Task: estimate the PBE result for HfNbN2 (P-6m2).
Answer: DOS within ~0.4 eV of E_F 0.353 states/eV per atom

Q: What does PBEsol give for germanium substituting for gallium (next to 4 N) in AlGaNP (P3m1) (1-in-8 replacement)?
A: The a is 3.539 Å, the cell parameter along the c axis is 11.57 Å, the doped-site bond distance d_avg, averaged over the 4 nearest neighbours is 2.009 Å and the volume change per atom is 1.024 %.

Task: estimate the MACE-MPA-0 (machine-learned potential) result for O₂Zr (C2/m).
Answer: formation energy -3.5 eV per atom
When O2Zr (α, monoclinic, P21/c) is measured, the formation enthalpy is -263.04 kcal/mol (single crystal, 298.15 K).

Task: estimate the PBEsol result for scandium substituting for magnesium in H₆Mg₂Os (Fm-3m) (1-in-16 replacement) (remark: doubtful).
Answer: M_tot per cell 0.326 μB and maximum spin magnetic moment on a single atom 0.068 μB

Task: estimate the PBEsol result for the (11-20) face of HfTi₂ (P-6m2) (film 7.0 angstroms in thickness).
Answer: average distance from each atom to its closest neighbor 2.727 Å, separation of the film's two opposite outermost atomic planes 4.692 Å and separation of the closest pair of atoms 2.608 Å

Task: estimate the PBE result for the (11-20) face of ordered Sn₀.₂₅Si₀.₂₅Ge₀.₅ (R3m) (8.2 Å layer with hydrogen surface passivation) (remark: doubtful: it includes the strain energy of another functional's geometry).
Answer: surface formation energy with respect to the bulk and H₂ molecules 0.213 J/m^2

Q: What does optB86b-vdW give for a freestanding sheet of 1T-HfS₂ (1 ML)?
A: The ionization potential (IP) is 6.5 eV.

Task: estimate the PBE result for a freestanding sheet of NbS₄V.
Answer: net spin moment 0.2 μB per atom